Relaxed structures from a DFT study of interstitial O near the interface of amorphous HfO2 on amorphous InGaZnO4

They can include metastable forms and reference structures, such as a clean host or a free molecule. Learned potentials proposed many of the starting structures, and made any amorphous part.

A periodic cell (Ga20Hf40In20O161Zn20, charge -2), relaxed in r2SCAN:
261
Lattice="11 0 0 0 11 0 0 0 26.3517" pbc="T T T"
O 7.902 1.056 0.042
O 6.068 8.386 0.084
In 1.731 9.3 0.247
O 4.375 5.702 0.417
O 5.182 0.08 0.453
Ga 0.847 4.333 0.708
O 3.452 8.259 0.658
O 10.339 5.567 0.843
In 9.57 2.134 0.928
Zn 5.236 2.024 1.012
O 0.228 7.931 1.115
O 7.613 9.792 1.517
Zn 6.976 7.498 1.599
O 7.177 5.427 1.692
In 4.841 9.574 1.827
O 0.737 10.284 1.83
In 1.87 1.038 1.92
In 9.687 9.559 1.87
O 0.708 2.823 1.954
O 1.83 5.363 1.962
Zn 7.28 0.608 2.083
O 3.645 2.154 2.183
Ga 8.993 5.516 2.23
In 3.65 6.587 2.211
O 6.636 2.428 2.341
O 8.793 7.47 2.274
Ga 0.673 6.774 2.495
O 9.275 0.81 2.632
O 9.216 3.656 2.641
O 5.362 7.758 2.778
O 3.188 10.446 2.822
Zn 2.958 3.774 2.908
Zn 6.214 4.21 2.956
O 2.007 7.835 3.122
O 4.503 4.899 3.428
O 5.832 10.87 3.384
O 10.451 5.938 3.623
Ga 1.598 9.618 3.587
Zn 4.214 0.937 3.723
In 0.092 3.839 3.795
Zn 8.149 2.471 3.886
O 10.353 9.285 3.924
O 1.201 0.629 4.078
O 7.662 6.014 4.513
In 9.125 7.613 4.534
In 10.177 0.372 4.615
O 1.981 4.018 4.571
In 5.776 7.222 4.769
Ga 6.816 10.411 4.846
O 6.745 3.325 5
O 3.654 6.808 4.962
O 7.298 8.687 4.971
O 8.144 0.727 5.206
O 10.171 2.652 5.21
O 3.705 1.753 5.378
O 2.049 9.448 5.433
In 3.666 4.782 5.559
Ga 7.268 4.848 5.892
In 1.988 0.663 6.094
Zn 5.381 2.23 6.073
Ga 2.974 8.018 6.121
O 5.942 0.13 6.316
O 5.64 5.633 6.324
O 9.903 7.555 6.498
O 10.952 10.761 6.519
O 4.74 8.503 6.686
Zn 0.371 8.826 6.828
Ga 10.604 3.112 6.958
Ga 7.707 1.034 7.071
O 8.319 4.94 7.408
O 1.818 7.483 7.439
O 0.039 4.824 7.472
Ga 4.835 10.179 7.45
O 0.962 1.969 7.629
O 3.246 4.492 7.59
Ga 9.726 6.163 7.648
O 6.429 2.292 7.699
Zn 5.532 7.002 7.714
O 3.098 10.748 7.704
O 9.159 2.216 7.772
O 8.43 10.641 8.041
Zn 1.727 5.638 8.074
In 10.362 0.446 8.46
O 7.179 7.306 8.676
In 7.773 3.51 8.929
O 0.531 9.575 8.914
O 5.693 10.428 9.041
Zn 1.999 2.302 9.184
O 4.474 6.457 9.235
In 7.516 9.238 9.23
Ga 2.329 10.023 9.244
Ga 4.175 4.53 9.251
Zn 5.474 1.401 9.437
O 10.205 6.76 9.399
O 3.909 2.672 9.574
O 6.049 4.486 10.009
O 3.587 8.903 9.973
O 2.386 5.381 10.119
Ga 10.841 8.413 10.206
O 2.166 0.493 10.3
O 7.124 2.007 10.284
O 10.047 1.008 10.44
In 6.287 6.575 10.508
Ga 3.118 7.13 10.504
O 8.998 3.999 10.621
O 9.182 9.139 10.664
Ga 9.604 5.727 10.823
O 1.311 2.768 10.995
O 1.38 7.871 11.119
O 6.388 8.752 11.081
Ga 4.827 9.841 11.091
O 5.059 0.641 11.344
In 8.236 0.636 11.33
Zn 0.628 0.676 11.53
In 3.402 1.839 11.587
O 8.1 6.43 11.619
Zn 6.777 3.363 11.712
Ga 1.699 4.432 11.661
O 0.002 5.258 11.938
O 4.515 6.732 11.873
O 3.482 3.912 12.169
In 9.874 3.196 12.432
In 8.187 8.524 12.467
O 0.429 9.965 12.493
O 3.986 9.356 12.728
O 7.961 2.171 12.881
Ga 4.461 5.217 12.895
Ga 1.403 8.458 12.967
O 7.797 10.532 13.01
O 10.835 1.552 13.24
O 6.186 4.516 13.165
O 9.867 7.301 13.261
O 2.747 1.071 13.405
Zn 5.281 8.137 13.411
O 2.091 6.704 13.466
O 1.203 3.976 13.634
Zn 7.8 5.822 13.714
O 6.997 7.572 13.832
O 9.407 4.562 14.004
Zn 10.463 10.614 13.969
Hf 0.207 5.786 14.123
O 10.865 7.952 14.127
Zn 3.381 10.392 14.227
Hf 1.464 2.175 14.455
Hf 7.446 0.943 14.585
O 4.287 5.516 14.737
O 2.024 8.911 14.804
O 5.691 2.254 15.046
Hf 3.015 7.105 15.315
O 4.704 8.235 15.333
O 9.053 10.867 15.273
Hf 5.712 4.231 15.372
O 0.74 0.289 15.53
O 8.47 2.323 15.716
O 7.374 5.205 15.689
O 6.151 10.836 15.748
O 1.648 5.648 15.843
O 2.911 2.641 15.872
O 10.196 5.985 15.933
O 0.14 2.761 15.961
O 3.454 10.755 16.131
Hf 9.212 4.23 16.186
Hf 10.034 1.122 16.533
Hf 4.572 1.313 16.538
Hf 1.333 9.706 16.733
Hf 5.854 9.049 16.759
O 7.529 8.043 16.912
O 2.412 7.827 17.178
O 10.826 8.241 17.157
O 5.405 4.23 17.317
Hf 0.602 6.387 17.449
Hf 1.786 3.334 17.496
O 10.901 4.314 17.665
O 10.494 10.581 17.802
O 5.104 7.383 17.892
O 8.319 4.578 17.957
O 5.889 1.459 18.059
Hf 6.761 6.086 18.114
Hf 9.051 8.731 18.131
O 9.363 1.95 18.277
O 3.501 2.272 18.284
O 2.268 10.243 18.364
O 5.139 9.888 18.549
O 7.979 10.386 18.547
O 2.125 5.131 18.567
O 1.06 1.956 18.678
Hf 3.566 8.481 19.015
Hf 5.25 3.212 19.163
O 8.127 7.159 19.182
Hf 9.826 3.747 19.294
O 10.596 6.123 19.32
Hf 9.69 0.399 19.624
Hf 2.586 0.828 19.689
O 5.85 5.278 19.671
O 1.682 7.762 19.713
Hf 6.327 0.228 19.751
O 9.986 8.928 19.968
O 6.872 2.508 20.181
O 4.588 1.26 20.384
Hf 1.387 5.754 20.379
O 8.64 4.76 20.523
O 0.531 0.146 20.604
O 3.025 9.913 20.62
O 9.71 2.176 20.748
O 0.427 4.019 20.719
O 4.283 7.574 20.654
O 4.176 3.82 20.788
O 8.126 0.148 20.909
Hf 9.263 6.664 20.905
Hf 0.798 9.11 21.044
O 2.285 1.981 21.385
O 6.001 9.906 21.451
Hf 4.675 5.708 21.585
Hf 7.556 3.545 21.755
O 0.158 7.004 21.756
Hf 0.391 2.226 21.87
O 7.921 7.809 21.852
O 2.553 5.923 21.986
Hf 4.139 2.323 22.325
O 6.513 5.201 22.27
Hf 4.195 9.217 22.261
Hf 7.921 9.761 22.388
O 2.087 8.676 22.603
O 10.09 9.533 22.562
O 4.042 0.216 22.839
O 8.946 5.596 22.842
O 6.171 2.424 22.878
O 5.093 7.373 23.087
O 4.154 4.279 23.208
O 8.741 2.86 23.251
O 0.614 0.798 23.44
O 0.419 3.386 23.509
Hf 1.528 6.954 23.457
Hf 7.249 6.714 23.56
O 8.525 0.098 23.999
O 7.258 8.757 24.1
O 3.264 2.111 24.29
Hf 9.686 4.412 24.35
Hf 10.405 10.4 24.377
O 3.974 9.257 24.5
O 6.127 0.305 24.562
Hf 7.326 1.984 24.578
O 0.091 6.009 24.593
O 2.951 6.328 24.692
Hf 4.126 0.232 24.875
O 5.896 5.825 24.877
O 0.616 8.611 24.882
Hf 1.199 2.044 24.997
Hf 3.988 4.335 25.177
O 8.489 6.363 25.229
Hf 4.587 7.404 25.319
O 8.197 3.634 25.564
O 5.551 3.055 25.731
Hf 7.269 10.018 25.785
O 10.8 0.78 25.905
O 10.721 3.311 25.903
Hf 10.152 7.262 25.872
O 9.301 9.242 25.899
O 2.236 3.686 25.991
O 2.379 0.373 26.096
Zn 6.808 4.805 26.268

A periodic cell (Ga20Hf40In20O161Zn20), relaxed in r2SCAN:
261
Lattice="11 0 0 0 11 0 0 0 26.3517" pbc="T T T"
O 7.897 1.065 0.058
O 6.064 8.404 0.103
In 1.723 9.32 0.242
O 4.383 5.717 0.436
O 5.193 0.098 0.47
Ga 0.864 4.346 0.706
O 3.446 8.279 0.67
In 9.572 2.141 0.916
O 10.377 5.605 0.891
Zn 5.245 2.037 0.999
O 0.206 7.972 1.127
O 7.643 9.793 1.528
Zn 6.994 7.514 1.595
O 7.192 5.436 1.694
In 4.853 9.581 1.823
In 1.893 1.056 1.905
In 9.702 9.551 1.885
O 0.749 10.305 1.864
O 0.737 2.844 1.97
O 1.849 5.374 1.973
Zn 7.28 0.61 2.072
O 3.661 2.179 2.191
In 3.651 6.616 2.206
Ga 9.003 5.531 2.257
O 8.79 7.471 2.335
O 6.616 2.424 2.382
Ga 0.664 6.779 2.476
O 9.263 0.868 2.675
O 9.228 3.676 2.655
O 5.375 7.763 2.784
O 3.212 10.481 2.817
Zn 2.958 3.8 2.888
Zn 6.213 4.221 2.917
O 1.999 7.84 3.127
O 5.86 10.865 3.408
O 4.523 4.902 3.462
Ga 1.641 9.636 3.577
Zn 4.257 0.967 3.708
O 10.478 5.947 3.653
In 0.108 3.849 3.793
Zn 8.159 2.463 3.869
O 10.341 9.304 3.951
O 1.216 0.669 4.097
In 10.205 0.38 4.631
O 2 4.038 4.573
O 7.699 6.006 4.551
In 9.157 7.612 4.572
In 5.817 7.207 4.753
Ga 6.848 10.403 4.863
O 3.695 6.852 4.954
O 7.314 8.677 5.005
O 6.798 3.306 5.051
O 8.186 0.704 5.249
O 10.201 2.689 5.235
O 3.76 1.782 5.379
O 2.15 9.511 5.401
In 3.676 4.83 5.529
Ga 7.301 4.84 5.926
In 2.038 0.668 6.075
Zn 5.44 2.205 6.085
Ga 3.016 8.068 6.107
O 5.976 0.13 6.336
O 5.665 5.636 6.32
O 0.007 10.728 6.537
O 9.904 7.547 6.551
O 4.778 8.512 6.713
Zn 0.362 8.803 6.927
Ga 10.629 3.152 6.976
Ga 7.731 1.021 7.102
O 1.85 7.51 7.406
O 3.283 4.508 7.537
O 8.335 4.943 7.456
Ga 4.872 10.181 7.479
O 0.999 1.988 7.588
O 0.026 4.852 7.562
O 6.47 2.291 7.727
Zn 5.606 7.018 7.706
O 3.135 10.77 7.699
O 9.197 2.217 7.777
Ga 9.704 6.215 7.776
Zn 1.747 5.658 8.039
O 8.461 10.633 8.068
In 10.399 0.452 8.437
O 7.238 7.301 8.696
In 7.841 3.49 8.971
O 0.54 9.599 8.989
O 5.751 10.445 9.05
Zn 2.049 2.303 9.137
Ga 4.221 4.542 9.204
O 4.546 6.452 9.209
Ga 2.352 10.036 9.231
In 7.54 9.235 9.262
Zn 5.518 1.417 9.478
O 10.17 6.884 9.487
O 3.947 2.704 9.566
O 3.631 8.917 9.904
O 6.108 4.485 9.999
O 2.451 5.359 10.012
O 2.193 0.526 10.255
O 7.195 1.973 10.305
O 10.099 1.018 10.397
Ga 3.179 7.131 10.429
In 6.343 6.559 10.538
Ga 10.891 8.675 10.506
O 9.017 4.06 10.68
O 9.101 9.278 10.76
O 1.295 2.787 10.916
Ga 9.653 5.796 10.881
O 1.482 7.755 11.055
O 6.352 8.723 11.07
Ga 4.821 9.847 11.087
O 5.011 0.653 11.322
In 8.358 0.644 11.384
Zn 0.676 0.666 11.506
Ga 1.699 4.457 11.514
In 3.379 1.867 11.588
Zn 6.847 3.354 11.721
O 8.166 6.518 11.704
O 4.512 6.686 11.837
O 0.082 5.295 11.947
O 3.384 3.923 12.209
O 0.434 9.785 12.184
In 9.948 3.185 12.476
In 8.08 8.591 12.573
O 3.915 9.309 12.675
O 8.017 2.197 12.889
Ga 4.429 5.199 12.903
Ga 1.413 8.297 12.887
O 7.515 10.604 12.94
O 6.153 4.487 13.136
O 10.761 1.364 13.157
O 2.649 0.975 13.318
O 10.61 7.487 13.258
Zn 5.193 8.088 13.38
O 2.11 6.582 13.502
O 1.019 3.757 13.618
Zn 7.748 5.797 13.7
O 6.888 7.517 13.846
Zn 10.42 10.403 13.892
O 9.395 4.619 13.961
O 9.757 8.467 13.963
Hf 0.316 5.605 14.171
Zn 3.308 10.3 14.193
Hf 1.383 1.98 14.487
Hf 7.326 0.952 14.554
O 4.301 5.51 14.748
O 1.84 8.792 14.724
O 5.574 2.235 15.034
O 8.903 10.884 15.204
Hf 3 7.069 15.345
O 4.608 8.28 15.299
O 0.59 0.19 15.441
Hf 5.705 4.207 15.384
O 8.347 2.361 15.705
O 7.363 5.199 15.664
O 6.024 10.819 15.732
O 2.81 2.558 15.844
O 0.028 2.689 15.938
O 1.677 5.536 15.87
O 10.235 5.981 15.88
O 3.275 10.735 16.066
Hf 9.175 4.223 16.17
Hf 9.888 1.084 16.485
Hf 4.495 1.243 16.521
Hf 5.821 9.01 16.747
Hf 1.258 9.689 16.73
O 7.487 7.996 16.919
O 2.345 7.812 17.155
O 10.774 8.207 17.153
O 5.39 4.246 17.317
Hf 1.741 3.321 17.479
Hf 0.573 6.363 17.457
O 10.863 4.301 17.631
O 5.044 7.364 17.85
O 10.457 10.573 17.757
O 8.301 4.588 17.943
O 5.834 1.449 18.029
Hf 6.736 6.074 18.117
Hf 9.011 8.705 18.135
O 9.311 1.931 18.258
O 3.455 2.259 18.255
O 2.207 10.237 18.354
O 5.09 9.886 18.498
O 7.94 10.37 18.513
O 2.091 5.107 18.568
O 1.013 1.986 18.71
Hf 3.529 8.474 19.012
Hf 5.207 3.193 19.145
O 8.1 7.146 19.197
Hf 9.811 3.721 19.281
O 10.577 6.108 19.31
Hf 9.674 0.383 19.605
Hf 6.303 0.228 19.726
Hf 2.546 0.825 19.685
O 5.827 5.27 19.675
O 1.659 7.747 19.704
O 9.969 8.951 19.951
O 6.832 2.482 20.157
O 4.55 1.252 20.363
Hf 1.37 5.738 20.383
O 8.629 4.735 20.523
O 0.514 0.143 20.602
O 4.269 7.573 20.64
O 3.004 9.905 20.605
O 9.69 2.156 20.73
O 0.391 4.017 20.73
O 4.157 3.811 20.785
O 8.106 0.135 20.882
Hf 9.245 6.642 20.911
Hf 0.779 9.102 21.037
O 2.262 1.976 21.388
O 5.981 9.906 21.431
Hf 4.668 5.702 21.578
Hf 7.519 3.523 21.73
O 0.144 7.003 21.748
O 7.913 7.812 21.85
Hf 0.366 2.214 21.861
O 2.544 5.916 21.985
Hf 4.182 9.214 22.25
Hf 4.118 2.318 22.318
O 6.509 5.196 22.268
Hf 7.903 9.763 22.377
O 2.076 8.673 22.596
O 10.075 9.536 22.562
O 4.033 0.212 22.837
O 6.153 2.41 22.876
O 8.945 5.62 22.85
O 5.085 7.376 23.081
O 8.72 2.869 23.23
O 4.149 4.276 23.208
O 0.606 0.799 23.447
O 0.402 3.379 23.511
Hf 1.529 6.951 23.451
Hf 7.241 6.72 23.555
O 8.515 0.106 24.001
O 7.246 8.761 24.101
O 3.256 2.106 24.292
Hf 9.688 4.405 24.327
Hf 10.398 10.403 24.368
O 3.963 9.26 24.505
O 6.122 0.306 24.572
Hf 7.319 1.988 24.571
O 0.09 6.007 24.596
O 2.953 6.337 24.701
Hf 4.125 0.234 24.87
O 5.887 5.833 24.88
O 0.615 8.617 24.885
Hf 1.197 2.055 24.993
Hf 4.001 4.346 25.175
O 8.481 6.369 25.251
Hf 4.582 7.417 25.317
O 8.215 3.626 25.564
O 5.563 3.067 25.731
Hf 7.279 10.021 25.783
O 10.8 0.793 25.917
O 10.728 3.336 25.919
Hf 10.153 7.266 25.865
O 9.3 9.245 25.897
O 2.25 3.69 25.997
O 2.384 0.38 26.114
Zn 6.85 4.836 26.248

A periodic cell (Ga20Hf40In20O161Zn20), relaxed in r2SCAN:
261
Lattice="11 0 0 0 11 0 0 0 26.3517" pbc="T T T"
O 7.886 1.044 0.061
O 6.058 8.399 0.106
In 1.725 9.314 0.239
O 4.386 5.709 0.439
O 5.182 0.094 0.471
Ga 0.879 4.342 0.713
O 3.441 8.268 0.671
In 9.545 2.162 0.89
O 10.385 5.602 0.894
Zn 5.231 2.031 0.997
O 0.206 7.968 1.125
O 7.631 9.781 1.535
Zn 6.98 7.504 1.596
O 7.184 5.432 1.689
In 4.839 9.573 1.82
In 1.881 1.049 1.903
In 9.695 9.56 1.863
O 0.741 10.301 1.853
O 0.748 2.847 1.982
O 1.846 5.37 1.987
Zn 7.267 0.606 2.058
O 3.655 2.162 2.197
Ga 8.998 5.522 2.238
In 3.639 6.606 2.204
O 8.783 7.462 2.32
O 6.617 2.431 2.36
Ga 0.651 6.772 2.475
O 9.223 3.672 2.644
O 9.253 0.873 2.652
O 5.359 7.755 2.786
O 3.196 10.456 2.833
Zn 2.946 3.782 2.898
Zn 6.185 4.222 2.896
O 1.983 7.835 3.13
O 5.843 10.869 3.392
O 4.504 4.891 3.467
Ga 1.609 9.625 3.575
Zn 4.228 0.947 3.713
O 10.46 5.94 3.651
Zn 8.134 2.462 3.84
In 0.095 3.849 3.789
O 10.321 9.306 3.934
O 1.21 0.645 4.093
O 7.659 6.005 4.544
In 9.12 7.614 4.533
In 10.182 0.391 4.598
O 1.984 4.009 4.585
In 5.782 7.198 4.756
Ga 6.828 10.395 4.841
O 6.773 3.286 5.037
O 3.662 6.829 4.953
O 7.284 8.669 4.997
O 8.159 0.698 5.225
O 10.189 2.664 5.213
O 3.728 1.755 5.386
O 2.051 9.459 5.428
In 3.639 4.814 5.55
Ga 7.259 4.827 5.901
In 2 0.659 6.083
Zn 5.416 2.188 6.061
Ga 2.975 8.03 6.111
O 5.95 0.115 6.315
O 5.623 5.607 6.319
O 9.895 7.546 6.5
O 10.956 10.758 6.508
O 4.734 8.497 6.696
Zn 0.368 8.819 6.808
Ga 10.613 3.107 6.956
Ga 7.716 1.016 7.072
O 8.317 4.926 7.414
O 1.809 7.47 7.407
Ga 4.839 10.172 7.449
O 0.033 4.815 7.486
O 0.976 1.964 7.609
O 3.245 4.498 7.568
Ga 9.72 6.157 7.649
O 6.443 2.273 7.703
Zn 5.519 6.987 7.702
O 3.102 10.744 7.694
O 9.17 2.201 7.764
Zn 1.722 5.64 8.085
O 8.432 10.632 8.056
In 10.375 0.426 8.435
O 7.167 7.294 8.653
In 7.787 3.484 8.932
O 0.537 9.564 8.893
O 5.706 10.428 9.026
Zn 2 2.3 9.171
Ga 4.176 4.527 9.238
O 4.471 6.443 9.224
In 7.505 9.22 9.209
Ga 2.332 10.018 9.239
Zn 5.485 1.402 9.446
O 10.191 6.769 9.391
O 3.913 2.678 9.549
O 6.064 4.475 9.972
O 3.592 8.9 9.956
O 2.373 5.389 10.094
Ga 10.834 8.429 10.205
O 2.157 0.497 10.271
O 7.15 1.98 10.285
O 10.088 0.987 10.398
In 6.279 6.566 10.5
Ga 3.116 7.13 10.501
O 8.995 3.997 10.617
O 9.169 9.153 10.63
Ga 9.594 5.73 10.816
O 1.321 2.78 10.965
O 6.392 8.755 11.044
O 1.375 7.875 11.095
Ga 4.832 9.842 11.086
O 5.027 0.649 11.307
In 8.32 0.674 11.35
Zn 0.649 0.668 11.535
In 3.387 1.857 11.578
O 8.09 6.443 11.588
Zn 6.809 3.369 11.71
Ga 1.691 4.441 11.653
O 10.992 5.26 11.921
O 4.511 6.733 11.851
O 3.475 3.93 12.142
In 8.18 8.53 12.445
In 9.901 3.231 12.464
O 0.384 9.936 12.451
O 4.011 9.367 12.719
O 7.987 2.189 12.874
Ga 4.461 5.223 12.887
Ga 1.375 8.446 12.96
O 7.777 10.543 12.957
O 6.186 4.527 13.136
O 10.822 1.534 13.195
O 9.856 7.305 13.227
O 2.709 1.057 13.367
O 2.075 6.696 13.438
Zn 5.28 8.151 13.431
O 1.162 3.952 13.608
Zn 7.79 5.831 13.736
O 6.998 7.58 13.811
O 9.393 4.582 14.001
Zn 10.463 10.598 13.964
Hf 0.196 5.788 14.132
O 10.84 7.951 14.115
Zn 3.374 10.394 14.215
Hf 1.449 2.155 14.463
Hf 7.426 0.947 14.578
O 4.283 5.523 14.72
O 2.017 8.911 14.77
O 5.673 2.255 15.028
O 9.032 10.865 15.243
Hf 3.008 7.112 15.302
O 4.699 8.236 15.335
Hf 5.699 4.231 15.376
O 0.718 0.282 15.503
O 8.44 2.32 15.711
O 7.364 5.2 15.686
O 6.138 10.833 15.732
O 1.633 5.658 15.819
O 2.891 2.638 15.856
O 0.105 2.752 15.941
O 10.183 5.981 15.934
O 3.426 10.764 16.114
Hf 9.204 4.223 16.197
Hf 10.007 1.113 16.524
Hf 4.567 1.308 16.532
Hf 1.331 9.709 16.732
Hf 5.858 9.044 16.766
O 7.531 8.037 16.911
O 2.409 7.83 17.159
O 10.827 8.237 17.152
O 5.388 4.222 17.31
Hf 0.6 6.384 17.448
Hf 1.78 3.327 17.499
O 10.899 4.309 17.656
O 10.496 10.581 17.79
O 5.104 7.382 17.891
O 5.884 1.454 18.049
O 8.315 4.578 17.963
Hf 6.764 6.087 18.122
Hf 9.053 8.726 18.133
O 9.363 1.954 18.27
O 3.495 2.264 18.272
O 2.265 10.239 18.361
O 5.136 9.887 18.543
O 7.982 10.385 18.538
O 2.123 5.127 18.555
O 1.056 1.955 18.683
Hf 3.569 8.475 19.014
Hf 5.243 3.203 19.157
O 8.128 7.157 19.186
Hf 9.831 3.751 19.3
O 10.598 6.109 19.321
Hf 9.691 0.401 19.618
Hf 6.329 0.227 19.747
Hf 2.585 0.823 19.687
O 5.854 5.267 19.674
O 1.686 7.753 19.703
O 9.992 8.918 19.969
O 6.867 2.493 20.173
O 4.583 1.257 20.379
Hf 1.393 5.747 20.376
O 8.65 4.76 20.544
O 0.528 0.145 20.608
O 3.021 9.906 20.618
O 9.707 2.175 20.748
O 0.435 4.011 20.722
O 4.288 7.572 20.656
O 4.177 3.816 20.789
O 8.131 0.14 20.904
Hf 9.268 6.673 20.909
Hf 0.807 9.104 21.037
O 2.286 1.974 21.386
O 6 9.91 21.453
Hf 4.682 5.703 21.584
Hf 7.543 3.534 21.741
O 0.169 7.003 21.754
Hf 0.393 2.217 21.863
O 7.914 7.812 21.854
O 2.56 5.916 21.988
Hf 4.137 2.319 22.322
O 6.521 5.198 22.276
Hf 4.196 9.213 22.258
Hf 7.916 9.763 22.388
O 2.091 8.672 22.605
O 10.083 9.534 22.572
O 4.04 0.212 22.842
O 6.169 2.41 22.882
O 8.962 5.63 22.865
O 5.097 7.375 23.096
O 4.161 4.275 23.212
O 8.722 2.881 23.256
O 0.619 0.799 23.45
O 0.411 3.381 23.513
Hf 1.539 6.947 23.45
Hf 7.255 6.715 23.56
O 8.521 0.109 24.008
O 7.269 8.751 24.114
O 3.267 2.108 24.297
Hf 9.7 4.407 24.341
Hf 10.405 10.408 24.37
O 3.966 9.255 24.513
O 6.125 0.295 24.572
Hf 7.319 1.979 24.577
O 0.102 6.008 24.604
O 2.96 6.325 24.703
Hf 4.126 0.23 24.872
O 5.899 5.826 24.885
O 0.616 8.619 24.887
Hf 1.206 2.057 24.997
Hf 4.01 4.341 25.177
O 8.49 6.343 25.267
Hf 4.586 7.408 25.317
O 8.247 3.593 25.612
O 5.576 3.06 25.73
Hf 7.277 10.013 25.787
O 10.795 0.806 25.917
O 10.752 3.344 25.921
Hf 10.158 7.266 25.866
O 9.305 9.247 25.908
O 2.267 3.68 26.012
O 2.38 0.376 26.114
Zn 6.865 4.822 26.241
